Q: What does SOGGA11 give for B2 N1 P1 (#122)?
A: The v_t (polycrystal) is 8.287 km/s and the Debye temperature from elastic wave velocities is 1334 K.

Q: What does PET-OMat-S (machine-learned potential) give for Gd3 In3 Pd5 Rh1 (#44)?
A: The v_t (polycrystal) is 1.323 km/s and the Debye temperature from elastic wave velocities is 164.9 K.

When YAlO3 (perovskite structure, Pnma) is measured, the transverse speed of sound is 4.57 km/s (polycrystal).
Task: estimate the r2SCAN result for yttrium orthoaluminate (#11).
Answer: v_t (polycrystal) 3.890 km/s and Debye temperature from elastic wave velocities 545.9 K

Task: estimate the PBEsol result for Fe1 Nb5 (#123).
Answer: v_t (polycrystal) 2.163 km/s and Debye temperature from elastic wave velocities 287.5 K

Task: estimate the r2SCAN result for CuBTeSe (Cc).
Answer: v_t (polycrystal) 2.856 km/s and Debye temperature from elastic wave velocities 352.8 K

Task: estimate the r2SCAN result for Al1 Ga2 O6 Rb3 (#12).
Answer: v_t (polycrystal) 3.407 km/s and Debye temperature from elastic wave velocities 483.4 K

Task: estimate the PET-OMat-S (machine-learned potential) result for Ta3OsRu2Fe3Zn3 (Imm2).
Answer: v_t (polycrystal) 2.479 km/s and Debye temperature from elastic wave velocities 342.5 K

Q: What does PET-MAD-S 1.6 (machine-learned potential) give for Y3AgAu2Cu3In3 (Imm2)?
A: The v_t (polycrystal) is 1.588 km/s and the Debye temperature from elastic wave velocities is 197.1 K.